DFT results

According to transition-state theory on ωB97M-V//r2SCAN+rVV10 with a CCSD(T) cluster correction, the etch step (*O)3SiF + HCl(g) → (*O)2SiClF + *OH (HCl breaking the Si-O back bond) on amorphous SiO2 with 4.1 OH per nm² (at a site where one Si atom starts bonded to F at 1.59, O at 1.60, O at 1.63, O at 1.63 Å, 1.45 nm² cell) (remark: r2SCAN+rVV10 missed its lab check on barriers; one patch of a glass that a learned potential made; one site of one small amorphous model; the reference surface relaxed to a lower form; the surface is metastable, as it has a lower form) has a log10 of the rate of crossing the barrier in s⁻¹ (from the gas at 1 Torr, per free site, 25 °C) of -18.7, a log10 of the rate of crossing the barrier in s⁻¹ (from the gas at 1 Torr, per free site, 250 °C) of -9.6, a log10 of the rate of crossing the barrier in s⁻¹ (from the gas at 1 Torr, per free site, 600 °C) of -4.7, a log10 of the rate constant of crossing the barrier in s⁻¹ (from the adsorbed state, 25 °C) of -14.4, a log10 of the rate constant of crossing the barrier in s⁻¹ (from the adsorbed state, 250 °C) of -3.0 and a log10 of the rate constant of crossing the barrier in s⁻¹ (from the adsorbed state, 600 °C) of 3.0.

At the transition-state theory on HSE06-D3(BJ)//r2SCAN+rVV10 with a ωB97M-V cluster correction level, the etch step (*Si)(*SiH)2SiH + H2(g) → (*Si)(*SiH)SiH2 + *SiH2 (H2 breaking the Si-Si chain bond) on H-Si(110) surface with each top Si atom singly terminated (1.25 nm² cell) (remark: r2SCAN+rVV10 missed its lab check on barriers) shows a log10 of the rate of crossing the barrier in s⁻¹ (from the gas at 1 Torr, per free site, 25 °C) of -47.8, a log10 of the rate of crossing the barrier in s⁻¹ (from the gas at 1 Torr, per free site, 250 °C) of -25.4 and a log10 of the rate of crossing the barrier in s⁻¹ (from the gas at 1 Torr, per free site, 600 °C) of -13.5.

According to transition-state theory on rev-vdW-DF2//r2SCAN+rVV10, the etch step (*Ge)(*Si)SiCl2 + HCl(g) → (*Si)SiCl3 + *GeH (HCl breaking the Si-Ge back bond; once the site has reacted with 1 Cl2) on Si0.5Ge0.5(100)-(2×1) surface, each dimer atom capped by one Cl (1.22 nm² cell) (remark: r2SCAN+rVV10 missed its lab check on barriers; a lower path may exist; includes the strain of a crowded layer; one random arrangement of the alloy) has a log10 of the rate of crossing the barrier in s⁻¹ (from the gas at 1 Torr, per free site, 25 °C) of -21.8, a log10 of the rate of crossing the barrier in s⁻¹ (from the gas at 1 Torr, per free site, 250 °C) of -11.5, a log10 of the rate of crossing the barrier in s⁻¹ (from the gas at 1 Torr, per free site, 600 °C) of -5.8 and a log10 of the rate constant of crossing the barrier in s⁻¹ (from the adsorbed state, 25 °C) of -15.1.